Simulation summary

Mo2Ti (Fmmm) by DFT-LDA => near-Fermi-level density of states (DOS, window half-width ≈ 0.2 eV) 1.051 states/eV per atom, mean Fermi velocity ⟨vF⟩ 4.531 10⁵ m/s
BaBrCuO2Sr (R3m), (11-20) slab, 8.2 Å film by DFT (PBE) => E_surf 0.50 J/m2
Cr2Al, (110) film, about 8 Å thick, with Mg for the outermost Al by DFT (PBEsol) => average nearest-neighbor distance ⟨dNN⟩ 2.321 Å, distance between the outermost atomic planes 7.700 Å, distance from a substituted site to the nearest host atom in the film 2.773 Å
Mo2CSi (Pmn21) by SevenNet-0 (machine-learned potential) (remark: without LO-TO splitting) => highest Γ-point phonon frequency 694 cm-1
4H-SiC (P63mc), In substituting for Si (site 2 of 2), 1 in 16 by r2SCAN+D4 => ΔE_sub 4.54 eV
B2 AgCd, neutral Cd-on-Ag antisite, 32-atom cell, Ag-rich by PET-OMAD-S (machine-learned potential) => ΔEf 0.26 eV
P, Sb on a lattice site in a sheet, 5.56% Sb by DFT-LDA (remark: doubtful) => E_vac − E_VBM 6.25 eV
Al2GaInP4 (Pm) by DFT (PBE) => lattice parameter a 6.878 Å, unit cell dimension b 3.970 Å, c 6.889 Å, conventional unit-cell parameter β 109.5 deg
AuPdSn2 (P-3m1) by PET-OMat-S (machine-learned potential) => formation energy -0.36 eV atom⁻¹
alpha-Zr, (0001) slab, 7.7 Å film by MACE-MPA-0 (machine-learned potential) => E_surf 1.45 J/m2; vs measured: Zr (α (hcp), P63/mmc): mean surface energy = 1.9 J/m²
PtSTe (P3m1), I dopant on a Te site, 1 in 9 by DFT-LDA => near-Fermi-level density of states (DOS, window half-width ≈ 0.4 eV) 0.328 states/eV per atom
HfSi2Ti (P21/m), (010) slab, 9.3 Å film by DFT (PBE) => near-Fermi-level density of states (DOS, window half-width ≈ 0.2 eV) 0.486 states/eV per atom